Q: What does r2SCAN give for BeCu2O3 [I-4m2] (bands: r2scan)?
A: The bandwidth W of the frontier d band is 1.46 eV, the largest transfer integral within the frontier d-band manifold is 0.159 eV, the number of dimensions spanned by the strong hopping paths is 2 and the spread of the on-site energies of the frontier d orbitals is 0.00 eV.

Task: estimate the r2SCAN result for CuCaF4 [I4/mcm] (bands: r2scan).
Answer: bandwidth W of the frontier d band 0.39 eV, largest transfer integral within the frontier d-band manifold 0.037 eV, number of dimensions spanned by the strong hopping paths 2 and spread of the on-site energies of the frontier d orbitals 0.00 eV

Q: What does PBEsol give for Mo2KN2F5 [I4/mmm]?
A: The bandwidth W of the frontier d band is 1.62 eV, the largest transfer integral within the frontier d-band manifold is 0.189 eV, the number of dimensions spanned by the strong hopping paths is 2 and the spread of the on-site energies of the frontier d orbitals is 0.00 eV.

Q: What does PBEsol give for Li2CuF4 [Cmce]?
A: The bandwidth W of the frontier d band is 1.79 eV, the largest transfer integral within the frontier d-band manifold is 0.266 eV, the number of dimensions spanned by the strong hopping paths is 2 and the spread of the on-site energies of the frontier d orbitals is 0.34 eV.

Q: What does PBEsol give for CuBrCl [Cm]?
A: The bandwidth W of the frontier d band is 0.95 eV, the largest transfer integral within the frontier d-band manifold is 0.129 eV, the number of dimensions spanned by the strong hopping paths is 2 and the spread of the on-site energies of the frontier d orbitals is 0.00 eV.

Task: estimate the r2SCAN result for VO2 [P4/nmm] (bands: r2scan).
Answer: bandwidth W of the frontier d band 2.13 eV, largest transfer integral within the frontier d-band manifold 0.217 eV, number of dimensions spanned by the strong hopping paths 2 and spread of the on-site energies of the frontier d orbitals 0.00 eV

Q: What does PBEsol give for AgCO3 [Pmn21]?
A: The bandwidth W of the frontier d band is 1.65 eV, the largest transfer integral within the frontier d-band manifold is 0.196 eV, the number of dimensions spanned by the strong hopping paths is 2 and the spread of the on-site energies of the frontier d orbitals is 0.00 eV.

Q: What does PBEsol give for CuN2O6 [P21/c]?
A: The bandwidth W of the frontier d band is 1.16 eV, the largest transfer integral within the frontier d-band manifold is 0.135 eV, the number of dimensions spanned by the strong hopping paths is 2 and the spread of the on-site energies of the frontier d orbitals is 0.00 eV.